| formula | system | functional | remark | overall reaction energy per atom removed [eV] |
|---|---|---|---|---|
| fluorinated rutile SnO2(110), with 9.3 F per nm² | reaction Sn* + 4 F* + SiI4(g) → Sn vacancy + SnF3I(g) + SiFI3(g) at a top Sn atom (originally bonded to 5 O and 1 F), 1.29 nm² cell | ωB97M-V//r2SCAN+rVV10 | r2SCAN+rVV10 missed its lab check on which materials etch; sensitive to the slab's thickness | 4.65 |
| β-ZrF4(-111) | reaction Zr* + 4 F* + H2(g) → Zr vacancy + ZrHF3(g) + HF(g) at a top Zr atom (originally bonded to 6 F), 1.80 nm² cell | rev-vdW-DF2//r2SCAN+rVV10 | r2SCAN+rVV10 missed its lab check on which materials etch | 4.23 |
| α-AlF3(01-12) at its sixfold site | reaction Al* + 3 F* + HCl(g) → Al vacancy + AlF2Cl(g) + HF(g) at a top Al atom (originally bonded to 6 F), 1.92 nm² cell | ωB97M-V//r2SCAN+rVV10 | r2SCAN+rVV10 missed its lab check on which materials etch | 5.73 |
| HfF4(-111) | reaction Hf* + 4 F* + 3 Ga(NMe2)3(g) → Hf vacancy + HfF(NMe2)3(g) + 3 GaF(NMe2)2(g) at a top Hf atom (originally bonded to 6 F), 1.78 nm² cell | r2SCAN+rVV10 | this method missed its lab check on which materials etch | 4.20 |